Ta in P-421m | DFT-r2SCAN | root-mean-square displacement of Ta along one axis at 298 K: 0.066 Å
zinc ruthenium oxide ZnRu2O6 in P321, #150 | DFT-r2SCAN | root-mean-square displacement of Zn along one axis at 298 K: 0.072 Å | root-mean-square displacement of Ru along one axis at 298 K: 0.050 Å | root-mean-square displacement of O along one axis at 298 K: 0.069 Å
lithium strontium niobium oxide LiSr3NbO6 in R-3c, #167 | DFT-r2SCAN | root-mean-square displacement of Li along one axis at 298 K: 0.234 Å | root-mean-square displacement of Sr along one axis at 298 K: 0.082 Å | root-mean-square displacement of Nb along one axis at 298 K: 0.070 Å | root-mean-square displacement of O along one axis at 298 K: 0.106 Å
CuDy2B8O16 in P21/c, #14 | DFT-r2SCAN | root-mean-square displacement of Dy along one axis at 298 K: 0.067 Å | root-mean-square displacement of Cu along one axis at 298 K: 0.075 Å | root-mean-square displacement of B along one axis at 298 K: 0.071 Å | root-mean-square displacement of O along one axis at 298 K: 0.086 Å
Ba-Mg compound Ba6Mg23 in Fm-3m, #225 | DFT-r2SCAN | root-mean-square displacement of Ba along one axis at 298 K: 0.128 Å | root-mean-square displacement of Mg along one axis at 298 K: 0.130 Å
lithium gallium silicide LiGaSi in F-43m, #216 | DFT-r2SCAN | root-mean-square displacement of Li along one axis at 298 K: 0.136 Å | root-mean-square displacement of Ga along one axis at 298 K: 0.088 Å | root-mean-square displacement of Si along one axis at 298 K: 0.081 Å
yttrium copper tin sulfide Y3CuSnS7 in P63, #173 | DFT-r2SCAN | root-mean-square displacement of Y along one axis at 298 K: 0.101 Å | root-mean-square displacement of Cu along one axis at 298 K: 0.126 Å | root-mean-square displacement of Sn along one axis at 298 K: 0.093 Å | root-mean-square displacement of S along one axis at 298 K: 0.097 Å
calcium ruthenium oxide Ca4RuO6 in R-3c, #167 | DFT-r2SCAN | root-mean-square displacement of Ca along one axis at 298 K: 0.079 Å | root-mean-square displacement of Ru along one axis at 298 K: 0.057 Å | root-mean-square displacement of O along one axis at 298 K: 0.085 Å
diopside-type MgCaGe2O6 | DFT-r2SCAN | root-mean-square displacement of Ca along one axis at 298 K: 0.084 Å | root-mean-square displacement of Mg along one axis at 298 K: 0.092 Å | root-mean-square displacement of Ge along one axis at 298 K: 0.068 Å | root-mean-square displacement of O along one axis at 298 K: 0.085 Å
calcium platinum oxide Ca2PtO4 in Cmmm, #65 | DFT-r2SCAN | root-mean-square displacement of Ca along one axis at 298 K: 0.081 Å | root-mean-square displacement of Pt along one axis at 298 K: 0.059 Å | root-mean-square displacement of O along one axis at 298 K: 0.077 Å
FeBa2O3F in P4/nmm, #129 | r²SCAN+U | root-mean-square displacement of Ba along one axis at 298 K: 0.079 Å | root-mean-square displacement of Fe along one axis at 298 K: 0.071 Å | root-mean-square displacement of O along one axis at 298 K: 0.088 Å | root-mean-square displacement of F along one axis at 298 K: 0.129 Å
thallous cobaltinitrite in Fm-3, #202 | r²SCAN+U | root-mean-square displacement of Tl along one axis at 298 K: 0.195 Å | root-mean-square displacement of Co along one axis at 298 K: 0.108 Å | root-mean-square displacement of N along one axis at 298 K: 0.132 Å | root-mean-square displacement of O along one axis at 298 K: 0.172 Å
barium hexagallate in P63mc, #186 | DFT-r2SCAN | root-mean-square displacement of Ba along one axis at 298 K: 0.072 Å | root-mean-square displacement of Ga along one axis at 298 K: 0.064 Å | root-mean-square displacement of O along one axis at 298 K: 0.069 Å
MnMgSbO6 in P-31c, #163 | r²SCAN+U | root-mean-square displacement of Mg along one axis at 298 K: 0.085 Å | root-mean-square displacement of Mn along one axis at 298 K: 0.069 Å | root-mean-square displacement of Sb along one axis at 298 K: 0.070 Å | root-mean-square displacement of O along one axis at 298 K: 0.083 Å
Ta2GaC MAX phase in P63/mmc | DFT-r2SCAN | root-mean-square displacement of Ta along one axis at 298 K: 0.052 Å | root-mean-square displacement of Ga along one axis at 298 K: 0.084 Å | root-mean-square displacement of C along one axis at 298 K: 0.061 Å
copper platinum oxide Cu4PtO5 in P2/m, #10 | DFT-r2SCAN | root-mean-square displacement of Cu along one axis at 298 K: 0.078 Å | root-mean-square displacement of Pt along one axis at 298 K: 0.067 Å | root-mean-square displacement of O along one axis at 298 K: 0.082 Å